{"compound": "Bi₁₂OsO₂₀", "space_group": "I23", "method": "r2SCAN, averaged at 300 K, over all directions", "direction-averaged hole mass [m₀]": 5.55}
{"compound": "CuBeGaSe₃", "space_group": "Cm", "method": "r²SCAN", "E_f [eV/atom]": -0.67}
{"compound": "TbPt2Cu3", "space_group": "P6/mmm", "method": "r²SCAN", "K0 [GPa]": 157}
{"compound": "GaV₃O₈", "space_group": "Cm", "method": "HSE06", "phonon MFP at 50% of cumulative κL at 300 K from the HSE06 Boltzmann transport equation [nm]": 21.3, "τ_4ph⁻¹/τ_tot⁻¹ for heat-carrying phonons at T = 300 K (HSE06, Boltzmann equation) [%]": 6.3}
{"compound": "Y3VO6", "space_group": "Ia-3", "method": "r2SCAN+U", "E_f [eV/atom]": -3.53}
{"compound": "Mg₆Ge₂Si", "space_group": "Immm", "method": "HSE06", "calculated Eg (direct) [eV]": 0.78}
{"compound": "garnet-type Ca₃In₂Ge₃O₁₂", "method": "r2SCANh", "static dielectric constant κ": 9.8}
{"compound": "Ca6Bi3O", "space_group": "Cmc21", "method": "r2SCAN+rVV10", "average volume per atom [A^3/atom]": 33.0}
{"compound": "NaDyCu₆O₈", "space_group": "Pm-3", "method": "r2SCAN+U", "average volume per atom [A^3/atom]": 10.6}
{"compound": "AgCoF6", "space_group": "P-1", "system": "temperature: 300", "method": "Boltzmann equation in PET-OMat, on a structure that the potential relaxed and DFT didn't", "remark": "without scattering by spins", "BTE-calculated LTC along the b axis at 300 K using a machine-learning force field (MLFF) [W/m-K]": 2.12, "c-axis phonon thermal conductivity κph at T = 300 K (Boltzmann transport equation, MLFF) [W/m-K]": 4.03}
{"compound": "Nd3ThN4", "space_group": "Cmmm", "method": "r²SCAN", "K0 [GPa]": 157}
{"compound": "Mn₃Se₂S₄", "space_group": "Pbca", "method": "r²SCAN", "magnetization M [μB/atom]": 0.00}
{"compound": "MgSb₄Te₇", "space_group": "P-3m1", "method": "HSE06", "calculated bandgap energy [eV]": 0.57}
{"compound": "LaRhCu", "space_group": "Imma", "method": "r²SCAN", "E_f [eV/atom]": -0.50}
{"compound": "MgZnS₂", "space_group": "Pna2₁", "system": "temperature: 300", "method": "r2SCAN+rVV10", "r2SCAN-BTE phonon thermal conductivity at 300 K, maximised over all directions [W/m-K]": 13.57, "isotopically pure average lattice thermal conductivity at 300 K (r2SCAN, BTE) [W/m-K]": 13.30, "proportion of heat-carrying phonon scattering due to four-phonon interactions in an r2SCAN BTE calculation at 300 K [%]": 8.8, "phonon mean free path at 50% cumulative lattice thermal conductivity at 300 K (BTE, r2SCAN) [nm]": 194.8, "a-axis lattice thermal conductivity at 300 K (r2SCAN, phonon BTE) [W/m-K]": 12.38, "phonon thermal conductivity along b at 300 K from r²SCAN Boltzmann transport calculations [W/m-K]": 12.71}
{"compound": "Dy₃Pd₂Ga₉", "space_group": "Immm", "method": "r²SCAN", "average volume per atom [A^3/atom]": 17.9}